DFT results

CoCp(CO)2 adsorbed on bare Cu(100), molecular adsorption, coverage 0.99 nm⁻² by rev-vdW-DF2 (remark: partly dissociated, with a bond stretched by over 18%) -> length of the shortest adsorbate-to-surface Co-Cu bond 2.39 angstrom